The Pb_{Mo} defect in 2H-MoSe2 was studied in r²SCAN+rVV10 (remark: the spin is unsure), where its μ_Pb in the PAW sphere at defect charge state q = -1 equals 0.01 Bohr magnetons.